Computed values

| Formula | Symmetry | System | Method | Remark | Total magnetic moment per atom [μ_B/atom] |
|---|---|---|---|---|---|
| Mn3Fe8Si5 | Pm-3m | - | r²SCAN | - | 0.56 |
| CoPd4Al5 | P4/mmm | (110) surface, 4.2 Å film | PBEsol | - | 0.00 |
| KOsOBr4 | C2/m | sheet, 2 layers | r²SCAN+D3(BJ) | doubtful | 0.03 |
| manganese rhodium germanide (Mn₂Rh₃Ge) | - | (010)-cut slab, ≈13-Å-thick layer with the outermost Mn substituted by Cr, indices in the ordered crystal's lattice basis | r²SCAN | - | 1.45 |